Relaxed structures from a DFT study of interstitial Ni at the C core of the basal 90° Shockley partial in SiC (P63mc)

They can include metastable forms and reference structures, such as a clean host or a free molecule. Learned potentials proposed many of the starting structures, and made any amorphous part.

The defect in the dipole's cell (C448NiSi448), relaxed in r2SCAN:
897
Lattice="19.5304 -20.1947 -1.4829 17.7455 20.1947 1.5496 0 0 12.3107" pbc="T T T"
C 6.988 -2.964 -0.053
Si 5.29 -2.255 -0.057
C 19.089 -17.972 -0.021
Si 20.884 -17.346 -0.014
C 20.973 -15.452 0.002
C 15.684 -15.427 -0.011
Si 17.457 -14.804 -0.002
Si 22.764 -14.824 0.012
C 17.497 -12.912 0.016
C 22.809 -12.919 0.03
Si 15.735 -12.281 0.015
Si 21.037 -12.287 0.026
C 10.428 -10.411 0.023
C 15.738 -10.403 0.031
C 21.053 -10.393 0.04
Si 13.966 -9.785 0.031
Si 19.274 -9.765 0.039
Si 24.617 -9.745 0.05
C 8.65 -7.94 0.01
C 13.951 -7.91 0.048
C 29.973 -7.826 0.05
Si 10.421 -7.343 0.033
C 31.812 -5.32 0.028
Si 6.93 -4.837 -0.019
Si 28.182 -4.576 0.034
C 33.731 -2.815 -0.001
C 28.172 -2.602 -0.001
Si 31.964 -2.152 -0.02
Si 26.38 -12.306 0.051
C 26.396 -10.391 0.053
C 19.258 -7.869 0.054
C 24.618 -7.83 0.062
Si 15.71 -7.277 0.057
Si 21.029 -7.234 0.061
Si 26.401 -7.177 0.064
C 10.412 -5.487 0.052
C 15.67 -5.401 0.08
C 20.981 -5.343 0.079
C 26.388 -5.256 0.076
Si 12.151 -4.83 0.065
Si 17.414 -4.741 0.079
Si 22.749 -4.694 0.088
C 12.105 -2.94 0.09
C 17.315 -2.848 0.099
C 22.637 -2.8 0.116
Si 10.291 -2.414 0.132
Si 15.525 -2.244 0.099
Si 20.813 -2.19 0.106
Si 26.233 -2.075 0.126
C 15.32 -0.353 0.123
C 20.597 -0.306 0.124
Si 13.496 0.267 0.134
Si 18.794 0.318 0.108
Si 24.057 0.371 0.185
C 25.849 -0.219 0.294
C 9.688 -0.52 0.492
C 8.185 -0.558 1.182
C 29.618 -0.195 1.301
Si 31.406 0.385 1.427
Si 18.232 -17.334 1.518
C 18.32 -15.443 1.535
Si 14.828 -14.778 1.531
Si 20.101 -14.812 1.543
Si 7.768 -7.339 1.545
C 7.779 -5.481 1.533
C 4.413 -2.88 1.488
C 30.997 -2.761 1.531
Si 7.854 -2.393 1.485
Si 2.688 -2.216 1.482
Si 34.661 -2.188 1.533
Si 29.209 -2.051 1.499
C 2.861 -0.318 1.463
C 34.866 -0.294 1.497
Si 4.655 0.302 1.451
Si 36.665 0.331 1.517
C 4.889 2.193 1.477
C 31.58 2.274 1.5
Si 6.723 2.795 1.496
Si 33.353 2.88 1.517
Si 28.164 3.023 1.524
C 6.793 4.697 1.52
C 28.176 4.872 1.54
Si 29.945 5.452 1.539
C 12.203 9.773 1.546
Si 10.428 10.437 1.541
Si 15.773 10.401 1.547
C 15.797 12.304 1.53
C 21.099 12.287 1.54
Si 17.582 12.928 1.531
Si 22.871 12.895 1.544
Si 12.241 12.972 1.527
C 17.64 14.822 1.514
C 22.904 14.772 1.527
Si 14.096 15.482 1.507
Si 19.429 15.451 1.514
C 19.542 17.349 1.49
Si 17.797 17.993 1.484
C 23.639 -15.463 1.553
C 14.854 -12.896 1.55
C 20.147 -12.914 1.56
C 25.479 -12.936 1.586
Si 13.089 -12.272 1.551
Si 18.38 -12.286 1.558
Si 23.705 -12.29 1.574
C 13.087 -10.406 1.566
C 18.39 -10.399 1.574
C 23.724 -10.386 1.585
Si 11.313 -9.801 1.564
Si 16.617 -9.773 1.575
Si 21.942 -9.755 1.583
Si 27.29 -9.744 1.594
C 11.303 -7.936 1.573
C 16.599 -7.887 1.592
C 21.933 -7.852 1.597
C 27.297 -7.817 1.599
Si 13.06 -7.302 1.585
Si 18.362 -7.25 1.596
Si 23.711 -7.21 1.603
Si 29.08 -7.171 1.588
C 13.028 -5.428 1.606
C 18.313 -5.364 1.614
C 23.674 -5.311 1.621
C 29.094 -5.237 1.575
Si 9.544 -4.904 1.603
Si 14.766 -4.764 1.61
Si 20.069 -4.718 1.621
Si 30.924 -4.662 1.564
Si 25.453 -4.645 1.626
C 14.667 -2.87 1.63
C 19.957 -2.825 1.642
Si 12.875 -2.278 1.645
Si 18.153 -2.207 1.638
C 17.951 -0.321 1.649
C 10.481 2.113 1.634
C 15.936 2.193 1.616
C 21.255 2.23 1.631
C 26.429 2.393 1.634
Si 12.287 2.762 1.614
Si 17.702 2.833 1.616
Si 22.991 2.88 1.636
C 12.226 4.665 1.584
C 17.612 4.722 1.596
C 22.922 4.764 1.604
Si 8.603 5.307 1.572
Si 14.012 5.323 1.586
Si 19.378 5.364 1.597
Si 24.664 5.436 1.593
C 8.625 7.231 1.557
C 13.986 7.231 1.57
C 19.337 7.257 1.578
C 24.643 7.307 1.577
C 29.952 7.321 1.559
Si 12.198 7.857 1.56
Si 17.555 7.875 1.571
Si 22.869 7.9 1.577
Si 28.179 7.926 1.562
C 17.548 9.767 1.554
C 22.857 9.773 1.564
Si 21.088 10.4 1.557
Si 26.398 10.389 1.567
C 9.547 -3.067 1.667
C 25.362 -2.746 1.662
Si 23.501 -2.156 1.659
C 12.548 -0.393 1.677
C 23.234 -0.278 1.71
Si 16.14 0.301 1.652
Si 21.437 0.339 1.666
Si 10.644 0.221 1.86
Si 26.627 0.548 1.875
Si 7.448 0.214 2.817
Si 28.831 0.55 2.804
C 5.581 -0.355 2.928
C 6.998 -2.979 3.036
Si 5.317 -2.252 3.012
C 32.229 -0.265 2.98
Si 2.031 0.323 3.002
Si 34.024 0.347 3.03
C 7.659 2.116 3.003
C 2.214 2.215 3.01
C 29.005 2.396 3.042
Si 4.024 2.836 3.015
Si 30.763 2.943 3.046
C 14.973 14.837 3.05
Si 16.774 15.462 3.049
C 16.886 17.36 3.029
C 19.085 -17.97 3.057
Si 20.879 -17.342 3.064
C 15.683 -15.427 3.067
C 20.97 -15.448 3.081
Si 17.456 -14.803 3.076
Si 22.76 -14.82 3.09
C 17.496 -12.911 3.094
C 22.807 -12.916 3.108
Si 15.734 -12.28 3.093
Si 21.036 -12.285 3.104
Si 26.383 -12.307 3.127
C 10.429 -10.41 3.1
C 15.736 -10.402 3.108
C 21.052 -10.392 3.118
C 26.398 -10.392 3.13
Si 13.965 -9.782 3.107
Si 19.274 -9.764 3.116
Si 24.618 -9.745 3.127
C 8.649 -7.942 3.089
C 13.948 -7.904 3.121
C 19.259 -7.869 3.131
C 24.619 -7.83 3.139
C 29.973 -7.824 3.128
Si 10.423 -7.349 3.115
Si 15.705 -7.266 3.129
Si 21.03 -7.233 3.138
Si 26.402 -7.176 3.141
C 10.416 -5.498 3.138
C 15.658 -5.383 3.146
C 31.812 -5.319 3.106
Si 6.932 -4.849 3.066
Si 12.147 -4.819 3.149
Si 28.183 -4.576 3.112
C 33.73 -2.815 3.077
C 28.173 -2.602 3.077
Si 31.963 -2.152 3.058
C 34.195 2.237 3.055
Si 9.528 2.703 3.144
C 9.514 4.635 3.118
C 14.932 4.704 3.13
C 20.277 4.739 3.14
C 25.545 4.837 3.133
C 30.808 4.816 3.073
Si 5.911 5.346 3.055
Si 11.312 5.294 3.119
Si 16.707 5.349 3.131
Si 22.031 5.385 3.139
Si 27.299 5.47 3.09
C 11.305 7.218 3.102
C 16.669 7.248 3.113
C 21.996 7.272 3.119
C 27.294 7.331 3.099
Si 9.525 7.87 3.093
Si 14.881 7.868 3.106
Si 20.219 7.884 3.115
Si 25.52 7.919 3.112
C 9.535 9.791 3.082
C 14.88 9.767 3.089
C 20.207 9.768 3.098
C 25.512 9.781 3.107
Si 13.103 10.412 3.083
Si 18.436 10.401 3.091
Si 23.738 10.393 3.101
C 13.125 12.325 3.068
C 18.455 12.297 3.073
C 23.74 12.267 3.086
Si 14.918 12.94 3.066
Si 20.231 12.918 3.075
C 20.282 14.806 3.059
Si 22.062 15.421 3.062
C 20.982 -5.343 3.155
C 26.389 -5.256 3.154
Si 17.407 -4.734 3.152
Si 22.749 -4.694 3.165
C 12.089 -2.933 3.184
C 17.296 -2.841 3.169
C 22.638 -2.8 3.192
Si 10.323 -2.392 3.234
Si 15.498 -2.227 3.17
Si 20.815 -2.188 3.182
Si 26.234 -2.075 3.204
C 15.264 -0.341 3.181
C 20.601 -0.304 3.198
Si 13.424 0.273 3.206
Si 18.8 0.321 3.179
C 13.24 2.164 3.158
C 18.612 2.214 3.158
C 23.87 2.262 3.182
Si 15.02 2.811 3.152
Si 20.362 2.853 3.163
Si 25.57 2.975 3.17
Si 24.058 0.372 3.263
C 25.85 -0.219 3.371
C 9.89 -0.558 3.543
C 8.303 -0.546 4.237
C 29.617 -0.195 4.379
C 2.913 -0.316 4.523
Si 4.744 0.297 4.492
Si 31.404 0.385 4.505
C 4.92 2.19 4.539
Si 6.763 2.774 4.549
C 17.976 19.889 4.546
Si 18.231 -17.333 4.596
C 23.642 -15.464 4.623
C 18.319 -15.442 4.613
Si 14.828 -14.779 4.609
Si 20.1 -14.811 4.621
C 14.854 -12.897 4.628
C 20.146 -12.913 4.638
Si 13.089 -12.273 4.628
Si 18.379 -12.286 4.636
C 13.088 -10.407 4.642
Si 11.314 -9.803 4.642
Si 16.616 -9.771 4.649
Si 7.77 -7.34 4.625
C 7.785 -5.483 4.616
Si 30.924 -4.662 4.642
C 4.431 -2.872 4.561
C 30.996 -2.761 4.609
Si 7.894 -2.381 4.553
Si 2.704 -2.213 4.556
Si 34.66 -2.188 4.612
Si 29.209 -2.051 4.577
C 34.862 -0.294 4.577
Si 36.659 0.332 4.597
C 31.579 2.274 4.578
Si 33.352 2.88 4.595
Si 28.164 3.023 4.602
C 6.807 4.684 4.588
C 28.176 4.871 4.618
Si 8.617 5.293 4.641
Si 29.945 5.452 4.617
C 8.629 7.225 4.631
C 13.99 7.236 4.647
C 29.952 7.321 4.636
Si 12.201 7.862 4.639
Si 17.557 7.878 4.65
Si 28.179 7.926 4.639
C 12.205 9.776 4.624
C 17.549 9.769 4.633
C 22.857 9.772 4.642
Si 10.429 10.44 4.619
Si 15.774 10.404 4.626
Si 21.088 10.399 4.635
Si 26.398 10.388 4.645
C 15.798 12.306 4.609
C 21.099 12.285 4.618
Si 17.582 12.928 4.609
Si 22.871 12.89 4.622
Si 12.241 12.972 4.605
C 17.639 14.821 4.593
C 22.906 14.765 4.606
Si 19.429 15.45 4.594
Si 14.096 15.482 4.585
C 19.54 17.346 4.575
Si 17.796 17.993 4.567
C 25.48 -12.937 4.658
Si 23.706 -12.29 4.65
C 18.39 -10.398 4.651
C 23.724 -10.387 4.662
Si 21.943 -9.755 4.66
Si 27.29 -9.743 4.671
C 11.306 -7.94 4.653
C 16.598 -7.883 4.663
C 21.934 -7.852 4.674
C 27.297 -7.817 4.677
Si 13.062 -7.301 4.661
Si 18.361 -7.249 4.67
Si 23.712 -7.209 4.68
Si 29.08 -7.17 4.666
C 13.031 -5.429 4.68
C 18.311 -5.362 4.686
C 23.675 -5.311 4.698
C 29.094 -5.236 4.653
Si 9.551 -4.905 4.684
Si 14.767 -4.76 4.687
Si 20.069 -4.718 4.695
Si 25.453 -4.645 4.703
C 14.672 -2.867 4.708
C 19.957 -2.825 4.714
C 25.362 -2.745 4.739
Si 12.887 -2.266 4.726
Si 18.152 -2.206 4.705
Si 23.502 -2.156 4.736
C 17.954 -0.32 4.708
Si 16.144 0.304 4.704
Si 21.439 0.34 4.741
C 10.511 2.093 4.719
C 15.948 2.198 4.691
C 21.254 2.231 4.708
C 26.429 2.393 4.711
Si 12.309 2.768 4.697
Si 17.709 2.836 4.693
Si 22.991 2.88 4.714
C 12.235 4.671 4.663
C 17.617 4.725 4.674
C 22.922 4.765 4.682
Si 14.02 5.329 4.665
Si 19.381 5.366 4.675
Si 24.664 5.436 4.671
C 19.339 7.259 4.657
C 24.643 7.307 4.654
Si 22.869 7.899 4.656
C 9.569 -3.072 4.753
C 12.603 -0.38 4.779
C 23.235 -0.278 4.786
Si 10.725 0.196 4.973
Si 26.627 0.547 4.954
Si 7.512 0.215 5.904
Si 28.83 0.55 5.883
C 5.624 -0.352 6.001
C 19.089 -17.971 6.132
Si 20.884 -17.343 6.136
C 15.683 -15.427 6.145
Si 6.944 -4.835 6.144
C 7.027 -2.958 6.114
Si 5.338 -2.246 6.087
Si 31.962 -2.152 6.136
C 32.227 -0.264 6.059
Si 2.05 0.323 6.06
Si 34.022 0.348 6.108
C 7.682 2.115 6.076
C 2.221 2.216 6.078
C 34.194 2.238 6.133
C 29.005 2.396 6.119
Si 4.034 2.833 6.077
Si 30.762 2.944 6.124
Si 5.915 5.342 6.122
C 13.125 12.325 6.147
Si 14.918 12.94 6.145
C 14.972 14.837 6.128
C 20.288 14.808 6.137
Si 22.069 15.426 6.139
Si 16.773 15.462 6.128
C 16.884 17.359 6.107
C 20.973 -15.45 6.156
Si 17.456 -14.803 6.154
Si 22.764 -14.823 6.164
C 17.497 -12.911 6.172
C 22.809 -12.919 6.184
Si 15.734 -12.281 6.17
Si 21.037 -12.287 6.181
Si 26.38 -12.305 6.201
C 10.429 -10.411 6.178
C 15.738 -10.403 6.184
C 21.053 -10.392 6.195
C 26.396 -10.39 6.207
Si 13.966 -9.785 6.183
Si 19.274 -9.764 6.193
Si 24.618 -9.744 6.205
C 8.651 -7.941 6.169
C 13.951 -7.91 6.195
C 19.259 -7.869 6.207
C 24.618 -7.829 6.217
C 29.973 -7.826 6.206
Si 10.426 -7.35 6.195
Si 15.708 -7.269 6.203
Si 21.03 -7.234 6.214
Si 26.401 -7.176 6.219
C 10.422 -5.5 6.219
C 15.666 -5.387 6.218
C 20.982 -5.343 6.23
C 26.388 -5.256 6.232
C 31.811 -5.32 6.184
Si 12.156 -4.826 6.225
Si 17.413 -4.737 6.226
Si 22.749 -4.694 6.241
Si 28.182 -4.576 6.19
C 17.312 -2.845 6.241
C 33.728 -2.815 6.155
C 28.172 -2.602 6.155
Si 15.524 -2.229 6.24
C 15.33 -0.341 6.241
Si 18.803 0.32 6.249
C 13.264 2.168 6.235
C 18.613 2.213 6.237
Si 9.554 2.696 6.22
Si 15.033 2.817 6.23
Si 20.362 2.853 6.242
Si 25.57 2.974 6.248
C 9.522 4.633 6.191
C 14.94 4.709 6.208
C 20.277 4.739 6.219
C 25.545 4.836 6.211
C 30.808 4.816 6.151
Si 11.317 5.298 6.196
Si 16.712 5.352 6.209
Si 22.031 5.385 6.218
Si 27.299 5.47 6.167
C 11.306 7.221 6.179
C 16.671 7.25 6.191
C 21.996 7.272 6.198
C 27.294 7.331 6.177
Si 9.527 7.873 6.166
Si 14.884 7.87 6.184
Si 20.219 7.885 6.194
Si 25.52 7.919 6.19
C 9.536 9.793 6.157
C 14.88 9.769 6.168
C 20.207 9.769 6.177
C 25.512 9.781 6.186
Si 13.103 10.413 6.161
Si 18.437 10.402 6.17
Si 23.739 10.393 6.18
C 18.456 12.298 6.152
C 23.742 12.266 6.165
Si 20.234 12.919 6.154
C 12.111 -2.943 6.259
C 22.639 -2.8 6.268
Si 10.35 -2.395 6.322
Si 20.816 -2.189 6.256
Si 26.233 -2.075 6.282
C 20.603 -0.305 6.271
Si 13.523 0.274 6.253
Si 24.057 0.371 6.341
C 23.869 2.262 6.26
C 25.849 -0.219 6.45
C 9.966 -0.553 6.666
C 8.354 -0.529 7.359
C 29.616 -0.195 7.458
Si 4.732 0.3 7.548
C 4.432 -2.869 7.629
Si 7.924 -2.362 7.642
Si 2.704 -2.212 7.625
C 2.908 -0.315 7.587
Si 31.404 0.385 7.583
C 4.915 2.192 7.605
Si 6.752 2.782 7.607
C 19.544 17.348 7.646
Si 17.8 17.994 7.64
C 17.988 19.89 7.614
Si 18.234 -17.334 7.672
C 23.644 -15.468 7.7
C 18.321 -15.443 7.69
Si 14.828 -14.778 7.687
Si 20.102 -14.813 7.697
C 14.855 -12.897 7.706
C 20.148 -12.915 7.716
C 25.481 -12.939 7.735
Si 13.09 -12.273 7.706
Si 18.381 -12.287 7.714
Si 23.706 -12.292 7.727
C 13.089 -10.408 7.72
C 18.391 -10.4 7.728
C 23.724 -10.387 7.74
Si 11.315 -9.804 7.72
Si 16.617 -9.774 7.726
Si 21.942 -9.755 7.738
Si 27.29 -9.745 7.749
C 11.308 -7.943 7.732
C 16.6 -7.888 7.738
Si 7.772 -7.332 7.704
Si 13.068 -7.312 7.735
Si 18.362 -7.251 7.747
Si 29.08 -7.171 7.743
C 7.79 -5.47 7.696
C 13.046 -5.448 7.749
C 29.094 -5.237 7.731
Si 30.924 -4.662 7.719
C 30.996 -2.761 7.687
Si 34.661 -2.188 7.688
Si 29.208 -2.051 7.655
C 34.866 -0.294 7.651
Si 36.665 0.332 7.667
C 31.579 2.274 7.656
Si 33.352 2.88 7.673
Si 28.164 3.023 7.679
C 6.804 4.69 7.655
C 12.241 4.676 7.74
C 28.176 4.871 7.695
Si 8.609 5.312 7.699
Si 14.021 5.329 7.741
Si 24.663 5.436 7.748
Si 29.945 5.452 7.695
C 8.626 7.236 7.7
C 13.991 7.236 7.724
C 19.339 7.258 7.735
C 24.643 7.307 7.732
C 29.952 7.321 7.714
Si 12.201 7.861 7.717
Si 17.556 7.876 7.729
Si 22.869 7.9 7.734
Si 28.179 7.926 7.717
C 12.204 9.775 7.702
C 17.549 9.768 7.712
C 22.858 9.773 7.721
Si 10.429 10.439 7.697
Si 15.774 10.402 7.705
Si 21.089 10.401 7.714
Si 26.398 10.389 7.724
C 15.798 12.305 7.687
C 21.102 12.288 7.696
Si 17.583 12.929 7.687
Si 22.875 12.896 7.7
Si 12.241 12.972 7.683
C 17.641 14.822 7.67
C 22.915 14.774 7.684
Si 14.096 15.482 7.663
Si 19.431 15.451 7.67
C 21.933 -7.852 7.752
C 27.297 -7.818 7.755
Si 23.711 -7.209 7.758
C 18.315 -5.365 7.762
C 23.674 -5.311 7.776
Si 9.561 -4.9 7.765
Si 14.782 -4.773 7.762
Si 20.072 -4.719 7.772
Si 25.452 -4.645 7.781
C 9.594 -3.067 7.839
C 14.71 -2.883 7.779
C 19.964 -2.827 7.791
C 25.361 -2.746 7.817
Si 12.938 -2.287 7.787
Si 18.164 -2.21 7.781
Si 23.5 -2.157 7.814
C 12.759 -0.397 7.782
C 17.976 -0.323 7.785
Si 16.178 0.3 7.776
Si 21.434 0.338 7.82
C 10.536 2.1 7.801
C 15.947 2.193 7.775
C 21.253 2.229 7.787
C 26.429 2.393 7.789
Si 12.32 2.776 7.771
Si 17.708 2.835 7.775
Si 22.99 2.879 7.792
C 17.615 4.724 7.754
C 22.922 4.764 7.76
Si 19.38 5.365 7.754
C 23.232 -0.278 7.865
Si 10.966 0.205 8.016
Si 26.626 0.547 8.032
Si 7.433 0.241 8.999
Si 28.83 0.55 8.961
C 5.569 -0.347 9.065
C 32.229 -0.265 9.135
Si 2.044 0.322 9.13
C 7.644 2.139 9.14
C 19.09 -17.972 9.209
Si 20.886 -17.346 9.214
C 20.974 -15.452 9.234
C 15.684 -15.427 9.223
Si 17.457 -14.804 9.231
Si 22.766 -14.825 9.242
C 17.497 -12.912 9.249
Si 15.735 -12.281 9.248
C 8.652 -7.941 9.245
Si 6.944 -4.815 9.222
C 7.021 -2.924 9.189
C 33.73 -2.815 9.232
C 28.172 -2.602 9.233
Si 5.322 -2.239 9.156
Si 31.963 -2.152 9.213
Si 34.025 0.347 9.184
C 2.221 2.214 9.153
C 34.196 2.237 9.21
C 29.005 2.396 9.197
Si 4.033 2.83 9.151
Si 9.492 2.759 9.243
Si 30.762 2.944 9.202
C 9.5 4.668 9.243
C 30.808 4.817 9.229
Si 5.916 5.341 9.197
Si 27.299 5.47 9.245
Si 9.524 7.868 9.244
C 9.535 9.79 9.236
C 14.879 9.764 9.247
Si 13.102 10.412 9.24
Si 18.437 10.402 9.248
C 13.125 12.324 9.225
C 18.458 12.298 9.229
C 23.744 12.271 9.243
Si 14.918 12.94 9.223
Si 20.235 12.921 9.231
C 14.972 14.837 9.205
C 20.289 14.81 9.212
Si 22.07 15.43 9.213
Si 16.774 15.462 9.204
C 16.886 17.36 9.181
C 22.81 -12.92 9.262
Si 21.038 -12.288 9.258
Si 26.38 -12.308 9.281
C 10.429 -10.411 9.257
C 15.739 -10.403 9.263
C 21.053 -10.393 9.273
C 26.396 -10.392 9.285
Si 13.966 -9.786 9.262
Si 19.274 -9.765 9.271
Si 24.618 -9.745 9.282
C 13.952 -7.911 9.277
C 19.258 -7.87 9.286
C 24.618 -7.83 9.295
C 29.972 -7.827 9.283
Si 10.426 -7.351 9.272
Si 15.712 -7.279 9.28
Si 21.029 -7.234 9.293
Si 26.401 -7.177 9.297
C 10.428 -5.502 9.297
C 15.675 -5.404 9.293
C 20.981 -5.343 9.31
C 26.388 -5.256 9.31
C 31.811 -5.32 9.261
Si 12.177 -4.855 9.292
Si 17.42 -4.743 9.305
Si 22.749 -4.694 9.32
Si 28.182 -4.576 9.267
C 12.17 -3.003 9.316
C 17.329 -2.852 9.319
C 22.637 -2.801 9.348
Si 15.548 -2.244 9.318
Si 20.814 -2.191 9.337
C 15.377 -0.352 9.313
Si 13.573 0.244 9.303
Si 18.798 0.316 9.336
C 13.238 2.131 9.319
C 18.611 2.21 9.318
C 23.869 2.262 9.337
Si 15.017 2.803 9.315
Si 20.361 2.85 9.321
Si 25.57 2.974 9.326
C 14.928 4.695 9.287
C 20.276 4.737 9.298
C 25.545 4.836 9.288
Si 11.306 5.291 9.268
Si 16.705 5.345 9.289
Si 22.031 5.384 9.295
C 11.305 7.216 9.257
C 16.667 7.245 9.27
C 21.996 7.271 9.276
C 27.294 7.331 9.255
Si 14.878 7.862 9.264
Si 20.219 7.885 9.272
Si 25.52 7.919 9.268
C 20.208 9.77 9.255
C 25.512 9.781 9.263
Si 23.74 10.396 9.257
Si 10.437 -2.392 9.386
Si 26.232 -2.075 9.36
C 20.599 -0.307 9.355
Si 24.055 0.371 9.419
C 25.847 -0.219 9.527
C 10.578 -0.556 9.649
C 29.618 -0.195 10.535
C 7.945 -0.403 10.63
Si 4.694 0.296 10.637
C 4.422 -2.867 10.706
Si 7.868 -2.31 10.734
Si 2.694 -2.213 10.703
Si 29.209 -2.052 10.732
C 2.884 -0.317 10.665
C 34.867 -0.294 10.728
Si 36.666 0.331 10.745
Si 31.406 0.385 10.66
C 4.904 2.186 10.69
C 31.58 2.274 10.733
Si 6.736 2.784 10.702
Si 33.353 2.88 10.75
C 6.8 4.688 10.74
C 17.641 14.822 10.746
Si 14.096 15.482 10.74
Si 19.43 15.452 10.745
C 19.543 17.349 10.718
Si 17.799 17.994 10.715
C 17.985 19.89 10.687
Si 18.234 -17.335 10.75
C 23.642 -15.468 10.781
C 18.321 -15.444 10.768
Si 14.829 -14.779 10.764
Si 20.103 -14.814 10.775
C 14.855 -12.897 10.783
C 20.148 -12.915 10.793
C 25.481 -12.938 10.815
Si 13.09 -12.273 10.784
Si 18.381 -12.287 10.791
Si 23.706 -12.292 10.806
C 13.089 -10.408 10.799
C 18.391 -10.4 10.807
C 23.724 -10.387 10.818
Si 11.314 -9.804 10.799
Si 16.617 -9.774 10.806
Si 21.942 -9.755 10.816
Si 27.289 -9.745 10.827
C 11.308 -7.942 10.81
C 16.598 -7.887 10.822
C 21.933 -7.852 10.83
C 27.297 -7.818 10.832
Si 7.77 -7.334 10.777
Si 13.067 -7.311 10.821
Si 18.362 -7.252 10.828
Si 23.711 -7.21 10.836
Si 29.08 -7.171 10.821
C 7.782 -5.475 10.766
C 13.048 -5.443 10.842
C 18.313 -5.366 10.845
C 29.094 -5.237 10.808
Si 9.54 -4.885 10.821
Si 14.802 -4.802 10.843
Si 30.924 -4.662 10.797
C 30.997 -2.761 10.765
Si 13.006 -2.373 10.843
Si 34.662 -2.188 10.765
C 13.004 -0.528 10.841
C 10.283 2.138 10.841
Si 12.225 2.675 10.838
Si 28.164 3.023 10.757
C 12.194 4.617 10.816
C 17.613 4.719 10.831
C 22.922 4.764 10.838
C 28.176 4.871 10.773
Si 8.605 5.303 10.787
Si 13.994 5.299 10.819
Si 19.378 5.363 10.831
Si 24.663 5.436 10.826
Si 29.945 5.452 10.773
C 8.626 7.229 10.784
C 13.978 7.217 10.802
C 19.337 7.257 10.812
C 24.643 7.307 10.81
C 29.952 7.321 10.792
Si 12.196 7.857 10.794
Si 17.555 7.875 10.806
Si 22.869 7.9 10.811
Si 28.179 7.925 10.795
C 12.203 9.772 10.78
C 17.549 9.767 10.789
C 22.858 9.773 10.798
Si 10.428 10.437 10.774
Si 15.774 10.401 10.782
Si 21.09 10.402 10.791
Si 26.398 10.389 10.801
C 15.798 12.305 10.764
C 21.104 12.291 10.773
Si 17.582 12.929 10.764
Si 22.877 12.902 10.777
Si 12.241 12.971 10.761
C 22.916 14.783 10.76
C 23.673 -5.311 10.854
Si 20.07 -4.72 10.853
Si 25.452 -4.645 10.859
C 9.544 -3.037 10.863
C 14.759 -2.938 10.862
C 19.96 -2.827 10.874
C 25.361 -2.746 10.895
Si 18.158 -2.212 10.868
Si 23.5 -2.157 10.892
C 17.959 -0.326 10.88
C 23.231 -0.279 10.944
Si 9.603 0.35 10.894
Si 16.153 0.294 10.874
Si 21.434 0.337 10.9
C 15.942 2.187 10.855
C 21.254 2.229 10.866
C 26.429 2.393 10.867
Si 17.704 2.83 10.852
Si 22.99 2.879 10.87
Si 26.626 0.547 11.109
Ni 11.331 -0.634 11.492
Si 28.831 0.55 12.038
C 5.432 -0.355 12.215
C 32.23 -0.265 12.213
Si 7.193 0.242 12.17
Si 2.039 0.32 12.22
C 2.219 2.211 12.236
Si 4.028 2.83 12.24
Si 34.026 0.347 12.262
C 7.583 2.129 12.271
C 34.196 2.237 12.287
C 29.005 2.396 12.275
Si 30.763 2.944 12.279
C 30.808 4.817 12.307
Si 5.913 5.343 12.283
Si 27.299 5.471 12.323
C 11.302 7.21 12.333
C 16.665 7.244 12.346
C 27.294 7.331 12.332
Si 9.523 7.866 12.325
Si 14.877 7.86 12.337
Si 20.218 7.885 12.348
Si 25.52 7.919 12.345
C 9.535 9.788 12.314
C 14.878 9.763 12.321
C 20.207 9.769 12.331
C 25.512 9.781 12.34
Si 13.102 10.411 12.316
Si 18.437 10.402 12.324
Si 23.739 10.395 12.334
C 13.125 12.324 12.302
C 18.457 12.298 12.306
C 23.742 12.271 12.32
Si 14.918 12.94 12.299
Si 20.233 12.921 12.308
C 14.973 14.837 12.282
C 20.286 14.81 12.289
Si 22.066 15.43 12.29
Si 16.774 15.462 12.281
C 16.887 17.36 12.259
C 13.218 2.14 12.386
C 18.611 2.211 12.395
C 23.87 2.262 12.415
Si 9.453 2.738 12.393
Si 15.007 2.804 12.38
Si 20.361 2.851 12.398
Si 25.57 2.974 12.403
C 9.489 4.653 12.359
C 14.923 4.695 12.362
C 20.276 4.737 12.374
C 25.545 4.836 12.366
Si 11.299 5.282 12.351
Si 16.702 5.344 12.363
Si 22.031 5.385 12.372
C 21.995 7.271 12.352
C 17.981 19.889 13.77
